Computed values

At the r2SCAN+U level, Cu₆CrO₈ [Pm-3, no. 200] (evaluated at temperature T = 600 K) shows a size of cubic forces relative to harmonic forces in per cent for classical thermal motion of 24, a % of heat-carrying phonon scattering from 4ph processes of 12 and a percentage of lattice thermal conductivity from wave-like tunnelling of 12.